Task: estimate the PBEsol on HSE06 geometries result for N on O's site next to Nb on Zr's site in monoclinic ZrO2 (P21/c) (charge -1, spin 1/2, on the O site with 4 Zr at a mean 2.21 Å, about C1 symmetry).
Answer: summed spin population Σρ(N) 0.01 electrons, summed spin population Σρ(Nb) 0.63 electrons, summed spin population Σρ(O) 0.20 electrons and summed spin population Σρ(Zr) 0.15 electrons

Q: What does DD-PBE0 on HSE06 geometries give for the N_O–P_Si pair in zircon (ZrSiO₄) (defect charge -1, electron spin 1/2, point symmetry ~C1) (remark: this charge is never the stable one)?
A: The summed spin population Σρ(N) is 0.00 electrons, the summed spin population Σρ(O) is 0.22 electrons, the summed spin population Σρ(P) is 0.01 electrons, the summed spin population Σρ(Si) is 0.02 electrons and the summed spin population Σρ(Zr) is 0.76 electrons.

Task: estimate the r²SCAN on HSE06 geometries result for Si on N's site next to Si on N's site in beta-Si3N4 (P63/m) (charge -1, spin 1/2, on the N site with 3 Si at a mean 1.73 Å and the N site with 3 Si at a mean 1.73 Å, about C1 symmetry) (remark: this charge is never the stable one).
Answer: summed spin population Σρ(N) 0.39 electrons and summed spin population Σρ(Si) 0.61 electrons

Task: estimate the r²SCAN on HSE06 geometries result for the Sc_Si defect in disilicon dinitride oxide (Cmc2₁) (defect charge 0, electron spin 1/2, point symmetry ~C1).
Answer: summed spin population Σρ(N) 0.93 electrons, summed spin population Σρ(O) 0.09 electrons, summed spin population Σρ(Sc) -0.01 electrons and summed spin population Σρ(Si) -0.01 electrons

Task: estimate the r²SCAN on HSE06 geometries result for the N_O–N_O pair in cubic yttrium(III) oxide (defect charge +3, electron spin 1/2, point symmetry ~C1).
Answer: summed spin population Σρ(N) 0.85 electrons, summed spin population Σρ(O) 0.07 electrons and summed spin population Σρ(Y) 0.09 electrons